At the rMGGAC level, HfLa2BaO6 (space group R3, rhombohedral) shows a hole mass (harmonic mean over directions) of 1.664 m_e.
At the LDA level, PTeS2 (space group P1, triclinic) shows a hole mass (harmonic mean over directions) of 1.017 m_e.